formula  symmetry  system  theory  result
Ni2Mn2Pt  P4/m  1 + 1 superlattice  MS-B86bl  formation energy -0.3 eV/atom
Cu2NbTi3  P4/mmm  -  PBEsol  volume 15 Å³/atom